Computed values

| crystal | space group | case | theory | remark | result |
|---|---|---|---|---|---|
| amorphous InGaZnO₄ with a low mass density of 5.53 g cm⁻³ | - | In atom (bonded to 4 O; 3.91 Å from the defect) at interstitial H (charge -1; as H on metal; nearest metals Zn at 1.7 Å, In at 1.9 Å, Zn at 3.0 Å, Ga at 3.3 Å and Ga at 3.5 Å) | r2SCAN meta-GGA | not checked against measurements; a learned potential made the glass; usually not the lowest form at this charge; without the cell's charged background, about 0.2 eV higher per unit of positive charge; with the core hole its sign may differ | initial-state In 1s binding-energy shift (relative to its element's mean in the defect-free film) 0.09 eV; initial-state In 1s binding-energy shift (relative to the same atom without the defect) -0.05 eV |
| H atom loss from gas-phase CH₂=NH to form HCNH | - | parent molecule: methanimine | CCSD(T)//ωB97X-D3(BJ) | not checked against measurements | bond dissociation energy at 0 K 4.07 eV |
| non-crystalline Si₃N₄ with 4.3 surface NH₂ and 4.3 surface NH per square nanometer | - | reaction [C5H7O2]* + Ru(C6H6)(chd) → [C5H7O2]Ru(C6H6)* + chd (Ru(C6H6)(chd) = (benzene)(1,3-cyclohexadiene)ruthenium) at a full inhibitor layer of acetylacetone (enol) (bound by Hacac + NH2* → C5H7O2* + NH3; 3.4 per nm²), less one molecule per cell,, 1.16 nm² cell | rev-vdW-DF2//r²SCAN+rVV10 | not checked against measurements; from a constrained structure, not a true saddle; its edge-sharing tetrahedra may be unusually reactive; one patch of a glass that a learned potential made; the slab has a lower form; the true top may be higher | transition-state energy (relative to the separated reactants) 2.04 eV; activation barrier (from the adsorbed state) 2.59 eV |
| gas-phase dissociation c-C3F6O → C3F5O (SMILES FC(F)(F)[C]1OC1(F)F) + F | - | parent molecule: hexafluoropropylene oxide | PBE0-D3(BJ)//ωB97X-D3(BJ) | not checked against measurements | bond dissociation energy at 0 K 4.92 eV |
| clean AlAs(110) | - | band of the skeletal bend at C bonded to As and three C (mixed with the C-C stretch of CH3 bonded to C; rock of CH3 bonded to C; the highest in wavenumber of 3 such; 2 modes per cell) at the reacting site after the step AsH2C(CH3)3(g) → AsHC(CH3)3* + H* (at two bonded surface atoms (bare Al and bare As)), 1.4 nm² cell | rev-vdW-DF2 | not checked against measurements; the product may have lower forms | infrared intensity (per cell, field normal to the surface) 0.8 km/mol |
| freestanding rutile-type SnO₂ (P42/mnm) nanosheet with (001) faces and a thickness of 16 cation layers | - | bare | r²SCAN+rVV10 | not checked against measurements; the k-mesh can miss a band edge | ionisation energy (mean of both faces) 6.62 eV; electron affinity (mean of both faces) 5.42 eV; calculated band gap (counting any surface states) 1.20 eV |
| bare Mo(110) | - | reaction EtOH → C2H5O* + H* (by C-H scission; EtOH = ethanol), 1.12 nm² cell | optB88-vdW//r²SCAN+rVV10 | r2SCAN+rVV10 missed its lab check on barriers | activation barrier (from the adsorbed state) 0.74 eV; transition-state energy (relative to the separated reactants) -0.22 eV |
| amorphous 3:1:1 indium-gallium-zinc oxide | - | O atom (bonded to 2 In, 1 Ga and 1 Zn; 3.11 Å from the defect) at an O vacancy holding one H (charge -1; as H on metal; the missing O was bonded to 2 In and 2 Zn; nearest metals Zn at 2.0 Å, In at 2.3 Å, In at 2.4 Å, Ga at 2.5 Å and Zn at 2.6 Å) | r2SCAN meta-GGA | such values missed their lab check; a learned potential made the glass; it may ionize in a larger cell; metals trap two of the electrons, and in HSE06 such forms are almost never as stable as charge +1 | quadrupole coupling C_Q of ¹⁷O 2.92 MHz; field-gradient asymmetry η 0.36 |
| gas-phase ion-pair formation e⁻ + Rh(acac)(C4H6) → Rh(acac)⁻ + 1,3-C4H6⁺ + e⁻ | - | acac: acetylacetonato, ligand: butadiene | ωB97M-V//ωB97X-D3(BJ) | not checked against measurements; a ground state's spin is unsure; spin-contaminated | thermochemical threshold energy at 0 K 11.09 eV |
| HfO₂(1̄11) (monoclinic phase, bare surface) | - | ligand transfer O* + CF4 → O-CF3* + F*, which hands F to a top Hf atom (originally bonded to 6 O), 1.31 nm² cell | RPBE//r²SCAN+rVV10 | not checked against measurements | adsorption energy before reaction (negative if bound) 0.28 eV; reaction energy (from the separated reactants to the product) -1.07 eV |
| amorphous 5:1:6 indium-gallium-zinc oxide | - | Zn atom (bonded to 4 O; 3.82 Å from the defect) at an O vacancy (charge +2; the missing O was bonded to 2 In and 2 Zn; nearest metals Zn at 2.3 Å, In at 2.4 Å, Zn at 2.5 Å, In at 2.6 Å and Zn at 3.0 Å) | r2SCAN meta-GGA | such values missed their lab check; a learned potential made the glass | quadrupole coupling C_Q of ⁶⁷Zn 13.2 MHz; field-gradient asymmetry η 0.68 |
| amorphous In-Ga-Zn oxide (In:Ga:Zn = 1:1:2) | - | O atom (bonded to 1 Ga and 2 Zn at 1.81 to 2.00 Å), defect-free, quenched sample 3 | r2SCAN meta-GGA | such values missed their lab check; a learned potential made the glass | quadrupole coupling C_Q of ¹⁷O 4.16 MHz; field-gradient asymmetry η 0.86 |
| bare Cu(111) slab | - | reaction Hf(NMe2)4 → C8H23HfN4* + H* (by C-H scission; Hf(NMe2)4 = tetrakis(dimethylamido)hafnium) at a full inhibitor layer of CF3COOH (bound by CF3COOH → C2O2F3* + ½ H2; 6.1 per nm²), less one molecule per cell,, 1.48 nm² cell | r²SCAN+rVV10 | - | reacting C-H distance at the transition state 1.66 Å; reacting H-Cu distance at the transition state 1.64 Å; reacting C-Cu distance at the transition state 3.04 Å |
| Y-doped wurtzite Al₀.₆₇Sc₀.₃₃N with Y on 16.7% of cation sites | - | stress-free, one quasi-random Al24Sc16Y8N48 cell, single domain | r2SCAN meta-GGA | not checked against measurements | elastic constant C11 254 GPa; elastic constant C12 145 GPa; elastic constant C13 127 GPa; elastic constant C33 170 GPa; elastic constant C44 94 GPa |
| gas-phase dissociative electron attachment e⁻ + Ti(iPr)(OMe)3 → Ti(OMe)3 + iPr⁻ | - | - | r²SCAN-D4//ωB97X-D3(BJ) | not checked against measurements | thermochemical threshold energy at 0 K 2.52 eV |
| gaseous Si(SiMe3)Cl | - | name: chloro(trimethylsilyl)silicon | ωB97M-V//ωB97X-D3(BJ) | not checked against measurements | adiabatic electron affinity 1.39 eV |
| Rh(111) (clean surface) | - | surface Rh atom (bonded to 9 Rh, and to Cl and Si of the adsorbate; 0.1 Å above the adsorbate-free surface's top heavy atom) beside intact adsorbed SiCl2, coverage 1.01 per nm² | r²SCAN on r²SCAN+rVV10 geometries | at best metastable, as a reacted form is lower | Bader charge of Rh (ground state) 0.06 e; Bader charge of Rh (with the core hole, counting its charge) -0.06 e |
| tetragonal P42/nmc Hf₀.₅Zr₀.₅O₂ with Y substituting 6.25% of the cation sites and charge-compensating vacancies on 1.56% of the O sites | - | clamped to the polar phase's (001) plane at +2% biaxial strain, in its own lowest orientation, one quasi-random Hf15Zr15Y2O63 cell | HSE06 on r²SCAN+rVV10 geometries | not checked against measurements; the tetragonal cell is distorted, and is tetragonal only on average | highest filled level relative to the polar Pca21 film's (aligned at the anions) -0.08 eV; lowest empty level relative to the polar Pca21 film's (aligned at the anions) 0.69 eV |
| single substitutional Hf impurity in the surface plane of W(100) | - | - | rev-vdW-DF2 | - | height of Hf above the clean surface's top atoms 0.30 Å; displacement of Hf from the lattice site 0.37 Å; distance from Hf to the nearest W 2.82 Å; Bader charge of Hf 0.99 e; largest displacement of a host atom 0.09 Å |
| bare Pt(111) | - | tricarbonyl(2,3-dimethylbutadiene)ruthenium adsorbed, 1.07 nm² cell | transition-state theory on rev-vdW-DF2//r²SCAN+rVV10 | this method missed its lab check on desorption; its electronic state is in doubt; the adsorbed molecule has a nearly broken bond | Arrhenius activation energy of molecular desorption (250 °C) 2.38 eV; log10 of the rate constant of molecular desorption in s⁻¹ (150 °C) -8.3; log10 of the rate constant of molecular desorption in s⁻¹ (250 °C) -2.9; log10 of the rate constant of molecular desorption in s⁻¹ (350 °C) 0.8; log10 of the rate constant of molecular desorption in s⁻¹ (450 °C) 3.4 |
| amorphous 5:1:3 indium-gallium-zinc oxide | - | O atom (bonded to 3 In at 2.06 to 2.13 Å), defect-free, quenched sample 3 | HSE06 on r²SCAN geometries | such values missed their lab check; a learned potential made the glass | quadrupole coupling C_Q of ¹⁷O 5.20 MHz |
| breakup of free As(SiH₃)₃⁺ into the SiH₃⁺ fragment ion and its neutral partner As(SiH₃)₂ | - | - | ωB97M-V//ωB97X-D3(BJ) | not checked against measurements | dissociation energy at 0 K 2.77 eV |
| silanol-terminated SiO₂ (α-cristobalite, (101) face) with 4.9 single ≡Si–OH sites per nm² | - | C atom (in C16H41HfN4; bonded to 2 H, N and C; one of 8 alike) of reacted Hf(NEt2)4 (turned into C16H41HfN4 (with H from the slab, on O)), coverage 0.61 per nm² | PBEsol ΔSCF on r²SCAN+rVV10 geometries | not checked against measurements; other products may be lower | core-level C 1s binding-energy shift (relative to C bonded to 2 H, N and C in gaseous Hf(NEt2)4) -0.21 eV |
| Cd₃Au | P6₃cm, #185 | r2SCAN structure | HSE06 hybrid DFT | - | ballistic conductance per area (across the (0001) plane) 0.422 ×10¹⁵ S/m²; ballistic conductance per area (across the (10-10) plane) 0.478 ×10¹⁵ S/m²; ballistic conductance per area (across the (11-20) plane) 0.493 ×10¹⁵ S/m²; ballistic conductance per area (across the (10-11) plane) 0.479 ×10¹⁵ S/m² |
| La/Ta co-substituted Pca2₁ HfO₂ (La on 3.12% of cation sites, Ta on 3.12% of cation sites) | - | stress-free, one quasi-random Hf30LaTaO64 cell, uniform polarization reversal through the tetragonal structure | r²SCAN+rVV10 | - | volume per cation site (at the transition state) 33.50 Å³; calculated band gap (at the transition state) 4.39 eV |
| hydroxylated β-Ga2O3(010), with 5.8 terminal OH and 5.8 bridging OH per nm² | - | band of the O-H stretch of hydrogen-bonded OH bonded to two Ga (the 4th highest in wavenumber of 4 such; 2 modes per cell), 1.4 nm² cell | DFT (PBEsol) | not checked against measurements; rough, from few k-points | infrared intensity (per cell, summed over both in-plane directions) 5300 km/mol |
| rutile-phase TiO₂ | - | (110) film strained 25% of the way to the lattice of RhO2, space group Ima2, the ideal rutile cell's axes a ≤ b, single domain at 0 K and fixed strain | DFT (PBEsol) | the same calculation in r2SCAN+rVV10 missed its lab check; its symmetry isn't settled; undoped rutile TiO2 comes out much too soft | lowest principal static permittivity 263; middle principal static permittivity 393; highest principal static permittivity 5210 |
| unsupported 4-cation-layer ZrO₂ (010) slab cleaved from the monoclinic P21/c phase | - | bare | one-shot HSE06 on r²SCAN+rVV10 orbitals and geometries | not checked against measurements; the film left that phase as it relaxed, and what it became depends on the search | excess energy per surface area (mean of both faces, relative to the crystal) 1.091 J/m²; energy relative to the bulk monoclinic (P21/c) phase 456.2 meV per cation |
| vacancy–impurity complex In_B–V_N in 2D h-BN (free-standing monolayer) | - | - | rev-vdW-DF2 | the conduction band edge is a weakly bound state; such values missed their lab check | transition level below conduction band (+1/0) 3.48 eV; transition level below conduction band (0/-1) 1.85 eV |
| Si-substituted tetragonal ZrO₂ (P42/nmc) with a dopant cation fraction of 12.5% and dopant clustering on neighboring sites | - | stress-free, Zr28Si4O64 cell | DFT (PBEsol) | not checked against measurements; the tetragonal cell is distorted, and is tetragonal only on average | shortest edge of the pseudocubic cell 5.034 Å; middle edge of the pseudocubic cell 5.055 Å; longest edge of the pseudocubic cell 5.155 Å |
| TiN(111) with 1 ML NH on the next N sites and adsorbed C₂H₄ | - | coverage 1.08 per nm², intact | r²SCAN+rVV10 | an idealized termination | deformation energy of the surface 0.01 eV; deformation energy of the adsorbate 0.00 eV; interaction energy of the deformed adsorbate and surface -0.23 eV; nonlocal dispersion term of the adsorption energy -0.15 eV; zero-point energy change on adsorption 0.03 eV; highest harmonic wavenumber of the adsorbate 3210 cm-1 |
| clean W(110) vs. a-Si₃N₄, σ(NH₂) = 4.3 nm⁻², σ(NH) = 4.3 nm⁻² | - | initial uptake of tricarbonyl(cycloheptatriene)molybdenum after the inhibitor bis(dimethylamino)dimethylsilane (100 Pa; a layer with a one-molecule gap in each cell wherever it stays), precursor at 10 Pa | transition-state theory on r²SCAN+rVV10 (no better than guessing on published processes) | this method missed its lab check on sticking probabilities; first steps on ideal surfaces, not a film's selectivity; one patch of a glass that a learned potential made; the slab has a lower form; this approach missed its lab check on selectivity; uptake on W(110) may be too high | log10 of the uptake rate on W(110) over that on Si3N4 (150 °C) 13.5; log10 of the uptake rate on W(110) over that on Si3N4 (250 °C) 12.0; log10 of the uptake rate on W(110) over that on Si3N4 (350 °C) 11.0 |